Computed values

α-quartz SiO2(0001) with 9.7 geminal silanols per nm², etch step (*O)SiF3 + SF4(g) → *OSF3 + SiF4(g) (SF4 breaking the last Si-O back bond; once the site has reacted with 1 HF), 1.44 nm² cell | transition-state theory on HSE06-D3(BJ)//r2SCAN+rVV10 (remark: r2SCAN+rVV10 missed its lab check on barriers; the saddle may be that of another motion) | common logarithm of the rate in s⁻¹ per empty site for crossing the barrier from the gas at 1 Torr and 25 °C: -24.6 | common logarithm of the rate in s⁻¹ per empty site for crossing the barrier from the gas at 1 Torr and 250 °C: -13.8 | common logarithm of the rate in s⁻¹ per empty site for crossing the barrier from the gas at 1 Torr and 600 °C: -7.9
RuSi in Pm-3m, Hf migration by the vacancy mechanism, on Ru's site, paired with a vacancy of Ru, rich limits set by the pure elements or spontaneous vacancies, ignoring other compounds | optB86b-vdW on r2SCAN geometries (remark: the same calculation in r2SCAN missed its lab check; may not be converged with the cell's size; an upper bound; diffusion in real samples may be far faster) | diffusion activation energy at the equilibrium vacancy concentration under Ru-rich conditions: 4.33 eV | diffusion activation energy at the equilibrium vacancy concentration under Si-rich conditions: 3.73 eV
amorphous indium gallium zinc oxide with an atomic ratio of In:Ga:Zn = 3:1:1, O atom (bonded to 3 In and 1 Zn; 3.28 Å from the defect) at interstitial H (charge -1; as H on metal; nearest metals Zn at 1.6 Å, In at 1.9 Å, In at 2.3 Å, Zn at 3.0 Å and Zn at 3.5 Å) | HSE06 on r2SCAN geometries (remark: such values missed their lab check; a learned potential made the glass; usually not the lowest form at this charge) | ¹⁷O quadrupolar coupling constant C_Q: 2.72 MHz
surface decomposition of CH3CH2C* to CH3CHC* + H* on the Al termination of Ni2Al3(10-11) | optB88-vdW//rev-vdW-DF2 (remark: the same calculation in rev-vdW-DF2 missed its lab check) | activation energy (E_a) relative to the adsorbed reactant state: 1.10 eV
cubic rhodium aluminide (RhAl) in Pm-3m, no. 221, I bound to the Al vacancy, I with 8 Rh and 6 Al neighbors, incl. vacancy formation, μ_I from HI with H2 released, μ_Al from pure Al | PBEsol on rescaled r2SCAN geometries (remark: not checked against measurements) | solution energy without ZPE correction: 6.10 eV | energy of dissolution (r2SCAN ZPVE included): 6.11 eV
reaction Ru(Me-amd)2(CO)2* → Ru(CH3NC(CH3)NCH2)(Me-amd)(CO)2* + H* on Ru(0001) precovered with 12.6 Si per nm², 1.59 nm² cell, Me-amd: N,N'-dimethylacetamidinate | harmonic transition-state theory on rev-vdW-DF2 (remark: this method missed its lab check on clean surfaces' barriers; the layer has a lower arrangement that the search missed; the surface itself rearranges; the search may have missed a lower arrangement of the layer) | log10 of the probability of reaction per surface impingement from the gas at 300 °C: -3.7
O interstitial near the SiO2–Si(110) interface, d = 4.8 Å from interface 1 into a-SiO2, bonding: 2 Si (q = 0), 2 Si (q = -2) | r2SCAN (remark: one site in one model; the defect moves or rebonds away from this site; not converged with the cell's size; its depth differs with its charge; the same calculation in HSE06 missed its lab check) | effective correlation energy U for defect charge q = -1: -1.25 eV
2H-tungsten disulfide, C_S-Va_W pair, 2H polytype, at the measured lattice, charge 0, C1 symmetry, local vibrational mode: the 2nd highest of 6, mainly a stretch of S-C | RPBE | mode frequency (harmonic): 739 1/cm
clean α-Al2O3(1-102) surface, ordered monolayer of the thiol C10H5F17S (R-SH → RS* + H*, R = 1H,1H,2H,2H-perfluorodecyl, H* on a surface anion) | BEEF-vdW on rev-vdW-DF2 geometries (remark: this kind of calculation missed its lab check) | surface coverage that minimizes the energy per molecule (out of 2.05, 2.74 and 3.08): 2.74 molecules/nm²
amorphous In-Ga-Zn oxide (In:Ga:Zn = 1:1:2), O atom (bonded to 1 In and 3 Zn; to 2 In and 2 Zn without the defect; 2.94 Å from the defect) at interstitial H (charge +1; as a hydroxyl; nearest metals Zn at 2.4 Å, Zn at 2.4 Å, Zn at 2.5 Å, In at 2.7 Å and Zn at 2.8 Å) | r2SCAN (remark: not checked against measurements; a learned potential made the glass; includes a lasting rearrangement of the glass; without the cell's charged background, about 0.2 eV higher per unit of positive charge; with the core hole its sign may differ) | O 1s BE shift (initial state only) vs. mean O BE of the defect-free film: -0.34 eV | initial-state chemical shift of the O 1s XPS binding energy from the same atom's defect-free value: -0.15 eV
free-standing slab model of the (011) surface of polar orthorhombic Pmn2_1 HfO2 containing 5 cation layers, orientation indexed to a 3.4 × 5.1 × 3.8 Å cell, 1 HF taken up at each surface in every 43 Å² lateral cell, face naming from the as-cut polarization | LDA on r2SCAN+rVV10 geometries (remark: not checked against measurements; the film left that phase as it relaxed, and what it became depends on the search) | surface excess energy per unit area relative to the parent crystal and gaseous HF at 0 K, averaged over both sides: 0.263 J m-2 | energy with respect to the bulk monoclinic (P21/c) phase and isolated HF at 0 K: 172.2 meV per cation
HfF4(100), reaction Hf(N2H4)* + 4 F* → Hf vacancy + HfF4(N2H4)(g) at a top Hf atom (originally bonded to 6 F), 1.52 nm² cell | RPBE//r2SCAN+rVV10 (remark: not checked against measurements) | energy required for desorption of the etch product: 0.81 eV
reaction Mo((CH3)3CNH)((CH3)3CN)N* → Mo((CH3)3CN)N* + (CH3)3CNH* on Mo/N-terminated β-Mo2N(001) | RPBE//rev-vdW-DF2 (remark: this method puts whole depositions too far uphill; the program warned about an electronic state) | reaction energy at infinite separation of the adsorbed species: 0.75 eV
one chlorine atom introduced into the amorphous Al60Ti40 structure, in one cell, at the highest saddle of the easiest endless path, with nearby atoms Al 2.24, Ti 2.35, Ti 2.42 Å away | r2SCAN (remark: a learned potential made the glass; no mode is imaginary here, as the unstable one also moves the host) | chlorine vibrational wavenumber in the fixed host (lowest of three modes): 108 1/cm | Cl local vibrational mode (LVM) frequency (middle of three, fixed host): 234 1/cm | ω_max of the three Cl vibrational modes in the frozen-host approximation: 314 1/cm
Al(N(CH3)2)2(CH3) adsorbed on Al-terminated D023-ZrAl3(110) | detailed balance with unit sticking on r2SCAN+rVV10//rev-vdW-DF2 (remark: the same calculation in rev-vdW-DF2 missed its lab check on binding energies) | common logarithm of the desorption rate coefficient k_des in s⁻¹ at 200 °C: -10.8 | common logarithm of the desorption rate coefficient k_des in s⁻¹ at 300 °C: -5.4 | common logarithm of the desorption rate coefficient k_des in s⁻¹ at 400 °C: -1.6
amorphous GeO2, reaction Ge-O + NH3 → Ge-NH2 + H-O of one molecule with one Ge-O bond, at one 1.76 Å bond picked as typical, with the attacked Ge bonded to O at 1.74, O at 1.75, O at 1.76 and O at 1.77 Å, and the leaving O to 2 Ge at an angle of 126° to the bond | PBE0-D3(BJ) on r2SCAN+rVV10 geometries (remark: barely checked against measurements; a learned potential made the glass; other bonds change too; probably about 0.2 eV too low, to judge by coupled cluster on molecules; the highest of 2 saddles; the attacked bond doesn't fully break; a higher saddle may lie on the way) | transition state energy E_TS (referenced to the free gas and pristine glass): 0.93 eV
In2O3 in the amorphous phase, In atom (with a share of the trapped electrons; neighbours O at 2.14, 2.16, 2.19, 2.22 and 2.29 Å; nearest metal In at 2.86 Å; 2.12 Å from the defect) at an O vacancy (charge 0; the missing O was bonded to 4 In; nearest metals In at 1.9 Å, In at 2.1 Å, In at 2.3 Å, In at 2.8 Å and In at 3.9 Å) | HSE06 on r2SCAN geometries (remark: such values missed their lab check, which had only other elements; a learned potential made the glass; the structure isn't a minimum in HSE06; it may ionize in a larger cell) | C_Q(¹¹⁵In): -155 MHz | quadrupolar asymmetry parameter η_Q: 0.31
the reaction Mo((CH3)3CN)2Cl2* → Mo(CH3C(CH2)(CH3)N)((CH3)3CN)Cl2* + H* on Mo(110) precovered with 9.1 CO per nm², 1.75 nm² cell | optB88-vdW//rev-vdW-DF2 (remark: the same calculation in rev-vdW-DF2 missed its lab check on clean surfaces' barriers; the surface itself rearranges; the layer rearranges into a higher form than its reference, and a lower one may exist) | E_TS(covered) − E_TS(clean), both relative to the gas phase: 3.23 eV
aqueous conversion of [Sb(C2H4NO2)2(OH)(H2O)] (distorted pentagonal pyramidal, singlet, ligand bound by 2 amine N and 2 carboxyl O) to [Sb(C2H4NO2)2(OH)] (seesaw, singlet, ligand bound by 2 amine N and 1 carboxyl O), balanced by liquid water; ligand, in any protonation state: glycinate | ωB97M-V/SMD//B3LYP-D4 with no outer waters (remark: not checked against measurements) | standard Gibbs free energy change at 25 °C: -2.4 kJ mol⁻¹
a-In-Ga-O (cation ratio In:Ga = 2:1), O atom (bonded to 2 In and 1 Ga at 1.79 to 2.13 Å), quenched structure 3, no defects | r2SCAN with semicore states (remark: such values missed their lab check; a learned potential made the glass) | ¹⁷O quadrupolar coupling constant C_Q: 5.10 MHz
acetic acid adsorbed on bare β-Si3N4(10-10), coverage 0.76 per nm², reacted: split into C2H3O2 (on Si) and H (on N), 1 O-H bond opened | ωB97M-V//r2SCAN+rVV10 (remark: not checked against measurements; other products may be lower) | reactive adsorption energy E_ads vs. gas-phase adsorbate (more negative = stronger binding): -5.78 eV
gas-phase dissociative electron attachment e⁻ + WHEt5 → WEt5 + H⁻ | B2GP-PLYP-D3(BJ)//ωB97X-D3(BJ) (remark: not checked against measurements) | thermodynamic threshold energy at 0 K: 1.59 eV
protonolysis reaction SiCl4(g) + CH3SH(g) → SiCl3SCH3(g) + HCl(g) | ωB97M-V//ωB97X-D3(BJ) (remark: this method missed its lab check on activation energies) | enthalpy of activation at 298 K (singlet pathway, from separated reactants): 130.4 kJ mol⁻¹
monolayer of SnS-type GeSe containing an uncharged 180° domain wall, at +2% strain along the armchair axis with the other axis held, started between two rows, two walls per 10 cells | LDA (remark: not checked against measurements; the wall may be at a saddle, and functionals differ widely) | σ_DW (negative if stripe domains are more stable): 45.69 meV/Å | domain-wall width from the steepest row-to-row gradient: 8.8 Å | maximum polar displacement between domain walls normalized to the single-domain value: 0.93